formula; system; method; remark; result
α-cristobalite SiO2(101) with 4.9 single silanols per nm²; "band of the O-C stretch of CH3 bonded to O (the 2nd highest in wavenumber of 3 such; one mode per cell) at the reacting site before the step O-Hf(OMe)3* + H2S → O-Hf(OMe)2(SH)* + MeOH (earlier: Hf(OMe)4 monomer binds at O-H and loses OMe as MeOH), 1.6 nm² cell"; GGA-PBEsol; not checked against measurements; infrared intensity (per cell, field normal to the surface) 8.7 km/mol
aminated monoclinic HfO2(001), with 3.8 bridging NH2 and 3.8 bridging OH per nm²; "band of the bend of OH bonded to two Hf (the highest in wavenumber of 3 such; one mode per cell) at the reacting site after the step N-H* + HfCl4 → N-HfCl3* + HCl, 1.1 nm² cell"; r2SCAN+rVV10; "not checked against measurements; the product may have lower forms"; infrared intensity (per cell, field normal to the surface) 0.2 km/mol
bare aluminum (111) substrate; "band of the antisymmetric Al-O stretch of O bonded to three Al (the lower in wavenumber of 2 such; one mode per cell) at the reacting site after the step MoO2Cl2 → MoOCl2* + O*, cell covering 1.1 square nanometres"; GGA-PBEsol; "not checked against measurements; the product may have lower forms"; infrared intensity (per cell, field normal to the surface) 0.0 km/mol
otherwise H-saturated Si(110) surface; band of the Si-H stretch of SiH bonded to three Si (2 modes per cell) beside the reacting site before the step AsH3(g) → AsH2* + H* (at two bonded surface atoms (bare Ge and bare Ge)), cell covering 1.3 square nanometres; rev-vdW-DF2; not checked against measurements; infrared intensity (per cell, field normal to the surface) 25 km/mol
β-Si3N4(0001) surface terminated with 6.0 NH2 and 6.0 NH per nm²; "band of the rock of CH3 bonded to N (mixed with the rock of CH3 bonded to C; the higher in wavenumber of 2 such; 2 modes per cell) at the reacting site before the step N-Hf(NH2)(NEtMe)2* + NH3 → N-Hf(NH2)2(NEtMe)* + HNEtMe (earlier: Hf(NEtMe)4 binds at N-H and loses NEtMe as HNEtMe, then NH3 replaces the grafted group's NEtMe with NH2, releasing HNEtMe), cell covering 1.5 square nanometres"; GGA-PBEsol; not checked against measurements; infrared intensity (per cell, field normal to the surface) 11 km/mol
bare molybdenum (110) substrate; band of the Ti-Cl stretch of Cl bonded to Mo and Ti (one mode per cell) at the reacting site after the step TiCl2* → TiCl* + Cl* (earlier: TiCl4 dissociates at its bond to Cl, then the fragment gives Cl to the face), cell covering 1.1 square nanometres; rev-vdW-DF2; "not checked against measurements; the product may have lower forms"; infrared intensity (per cell, field normal to the surface) 4.1 km/mol
bare Ru(0001); band of the symmetric Ru-F stretch of F bonded to three Ru (one mode per cell) at the reacting site before the step F* + SiF3* → SiF4 (earlier: SiF4 dissociates at its bond to F), 1.0 nm² cell; GGA-PBEsol; not checked against measurements; infrared intensity (per cell, field normal to the surface) 2.6 km/mol
amorphous InGaZnO4 with 6.9 OH per nm²; "band of the bend of OH bonded to Ga and In (the highest in wavenumber of 4 such; one mode per cell) at the reacting site before the step O-H* + WF6 → O-WF5* + HF, 1.2 nm² cell"; GGA-PBEsol; "not checked against measurements; one small patch, and a learned potential made the glass; rough, from few k-points"; infrared intensity (per cell, summed over both in-plane directions) 130 km/mol
hydroxylated (0001) surface of α-Al2O3 at a bridging OH coverage of 15.3 nm⁻²; "band of the bend of CH bonded to two C and Ru (the 4th highest in wavenumber of 5 such; 2 modes per cell) at the reacting site after the step O-H* + Ru(EtCp)2 → O-Ru(EtCp)* + EtCpH, cell covering 1.4 square nanometres"; GGA-PBEsol; "not checked against measurements; the product may have lower forms"; infrared intensity (per cell, field normal to the surface) 4.6 km/mol